First-principles data

According to DFT (r2SCAN), a defect pair of a substitutional Bi impurity and interstitial C in diamond cubic Si in Fd-3m, #227 (charge +1, Cs symmetry, local vibrational mode: the highest of 3) has a harmonic frequency of 995 cm⁻¹, a harmonic mode frequency ω (64-site supercell, Brillouin zone sampled at one point) of 1021 cm⁻¹ and a harmonic vibrational wavenumber after ¹²C → ¹³C isotopic substitution of the defect's C of 963 cm⁻¹.